Task: estimate the r2SCAN+rVV10 result for a surface O atom (bonded to 3 Hf; 1.8 Å below the surface's top heavy atom; one of 4 alike) of aminated monoclinic HfO2(001) (bridging NH2: 3.8 nm⁻², bridging OH: 3.8 nm⁻²) (remark: the surface is metastable, as it has a lower form).
Answer: min. O-Hf bond distance 2.05 angstrom and length of the longest oxygen–hafnium bond 2.22 angstrom